Formula, Space group, Functional, Remark, Result
PtCuAl, #43, r2SCAN meta-GGA, -, platinum 5d occupation number per atom 9.1; band center ε_5d − EF of occupied Pt states -4.13 eV; copper 3d occupation number per atom 9.7; band center ε_3d − EF of occupied Cu states -3.30 eV; aluminum 3p occupation number per atom 2.3; band center ε_3p − EF of occupied Al states -4.75 eV
La3InGa2, #123, r2SCAN meta-GGA, -, Ga quadrupolar coupling magnitude 0.811 MHz; highest Ga NQR frequency 0.405 MHz
MgIrAl5, #123, r2SCAN meta-GGA, -, bulk modulus 102 GPa
Pd3Te, #225, r2SCAN meta-GGA, -, mean Pd Bader volume 15.9 Å^3; mean Te Bader volume 19.4 Å^3
BaB4O7, #31, r2SCAN meta-GGA, -, EFG Vzz (Ba) -6.21 ×10²¹ V/m²; ηQ(Ba) 0.47; Ba quadrupolar coupling magnitude 35.4 MHz; highest Ba NQR frequency 18.4 MHz
Heusler Au2ZrIn, -, r2SCAN meta-GGA, -, g(EF) 0.31 per eV per atom
Ca2ZrSi4O12, #11, HSE06 hybrid DFT, -, computed Eg 6.7 eV
RaYCuFeO5, #99, r²SCAN+U, -, EFG Vzz (Ra) 21.6 ×10²¹ V/m²; ηQ(Ra) 0.00; EFG Vzz (Y) -1.03 ×10²¹ V/m²; ηQ(Y) 0.00; EFG Vzz (Cu) -7.64 ×10²¹ V/m²; ηQ(Cu) 0.00
CsFeH3CP2O10, #14, HSE06 hybrid DFT, -, computed Eg 4.2 eV
Sc3Mg2Pt3, P63/mcm, r2SCAN meta-GGA, -, scandium 3d occupation number per atom 1.8; band center ε_3d − EF of occupied Sc states -2.38 eV; platinum 5d occupation number per atom 9.2; band center ε_5d − EF of occupied Pt states -3.69 eV
Sc5ZrPt4, #123, r2SCAN meta-GGA, "metallic, and in good metals electrons carry most of the heat", B/G 2.65; longitudinal wave velocity 4.32 km/s; transverse elastic wave velocity vt 2.16 km/s; average sound velocity 2.42 km/s; TD 271 K; glass limit of κ_lat 0.68 W/m·K
Ba3IrCl2, #12, r²SCAN+rVV10, -, ρ × λ (worst axis) 76.3 ×10⁻¹⁶ Ω m²
Nb3MoS6, P6322, r2SCAN meta-GGA, -, S quadrupolar coupling magnitude 3.94 MHz; highest S NQR frequency 2.01 MHz
InIrSe3, #12, r²SCAN+rVV10, -, conduction-band effective mass 0.76 mₑ
Ba2SrNbO6, #12, r2SCAN meta-GGA, -, plasma frequency ωp 0.93 eV; r.m.s. Fermi speed 0.92 ×10⁵ m/s; ρ0 × λ 57.3 ×10⁻¹⁶ Ω m²; minimum unscreened plasma frequency 0.86 eV; maximum plasma energy ħω_p 1.03 eV; product of bulk resistivity and mean free path (ρ0λ) along the optimal axis 48.9 ×10⁻¹⁶ Ω m²
Pd8ZnIn2, #12, r2SCAN meta-GGA, -, indium 5p occupation number per atom 2.0; band center ε_5p − EF of occupied In states -3.77 eV